Simulation summary

r2SCAN+D3(BJ) gives the (11-20) surface of Sn2GeSi [R3m] (4.3 Å film, hydrogen-capped) (remark: doubtful: it includes the strain energy of another functional's geometry) a surface energy referenced to the bulk and molecular H2 of 0.442 J/m^2.
PBEsol predicts that a (010)-oriented surface of PbSn2O3 [P21/m, no. 11] (t_film = 3.9 Å) has a mean nearest-neighbour distance of 2.123 Å, a slab thickness between the outermost nuclei of 2.044 Å and a minimum atomic pair distance r_min of 2.079 Å.
In experiments on NaCl (Fm-3m), the surface energy is 0.3 J/m² (single crystal). revPBE gives a (110)-oriented surface of rock-salt sodium chloride (t_film = 15.8 Å) (remark: doubtful: it includes the strain energy of another functional's geometry) a surface formation energy of 0.2 J/m^2.
WC predicts that the (100) surface of TaVNbWO8 [Imm2] (10.0 Å film) has a density of states N(E) averaged over approximately E_F ± 0.2 eV of 0.447 states/eV per atom.
PBE predicts that the (010) surface of FeCoNi [Imm2] (3.5 Å film) has a net spin moment of 1.8 Bohr magnetons per atom.
LDA predicts that the point defect As_{Se} in rock-salt calcium selenide (1/16 substitution) (remark: doubtful: the moment doesn't fit the electron count, so bands are partly filled on this k-mesh) has a net spin magnetisation per cell of 0.778 Bohr magnetons and a highest spin magnetic moment among all atomic sites of 0.368 Bohr magnetons.
PBE predicts that a neutral N vacancy (next to 1 Al) in In2GaAlN4 [Pm] (32-atom cell) (remark: doubtful: the result may have an error that comes from the set-up or the analysis) has an average displacement of first-nearest-neighbor atoms away from the defect site of 0.216 Å.
LDA+SOC predicts that a (101)-oriented surface of CuAu-type NaBi (t_film = 16.9 Å) (remark: doubtful: it includes the strain energy of another functional's geometry) has a surface formation energy of 0.3 J/m^2.
HSE06 gives the point defect As_{S} (site 4 of 4) in HfSnS4 [P3m1, no. 156] (6.25% As doping) a calculated maximum gap around the Fermi energy of 0.624 eV and a calculated energy gap between occupied and unoccupied states of 0.000 eV.
PBEsol predicts that the point defect Ni_{Co} (next to 9 Co and 3 Ru) in RuRh2Co3 [P3m1, no. 156] (16.7% Ni doping) has a density of states N(E) averaged over approximately E_F ± 0.4 eV of 1.227 states/eV per atom, a spin polarization near E_F of -17.15 %, a net spin magnetisation per cell of 9.615 Bohr magnetons and a highest spin magnetic moment among all atomic sites of 1.825 Bohr magnetons.
PBEsol predicts that In2Ga3As5 [R3m] has a unit cell dimension a of 4.123 Å and a lattice constant c of 50.65 Å.
r2SCAN predicts that Nb6BiSb [Pm-3] has a density of states N(E) averaged over approximately E_F ± 0.4 eV of 0.603 states/eV per atom, a modulus of rigidity (Hill average) of 78.06 GPa, a modulus of elasticity (Hill average) of 203.7 GPa, a ΔH_mix relative to Nb3Sb (Pm-3n) and Nb3Bi (Pm-3n) of 2.209 meV/atom, a ν_H of 0.305 and a longitudinal wave velocity of the polycrystalline aggregate of 5.323 km s⁻¹.
PBE gives the point defect Sb_{Ge} in ordered Hf0.5Ti0.5GeO4 [Cmmm, no. 65] (1/4 substitution) (remark: doubtful) a net spin magnetisation per cell of 0.333 Bohr magnetons and a highest spin magnetic moment among all atomic sites of 0.075 Bohr magnetons.
LDA predicts that a (11-20)-oriented surface of Ge2SbAuTe5 [P3m1, no. 156] (t_film = 4.2 Å) has a VBM depth below vacuum of 4.5 eV.
LDA predicts that Na2Se2S [Cmc21, no. 36] has a calculated energy gap of 0.5 eV.
PBE+D4 predicts that a (100)-oriented surface of In2GaNAs2 [Imm2, no. 44] (t_film = 5.8 Å) has a VBM depth below vacuum of 4.9 eV.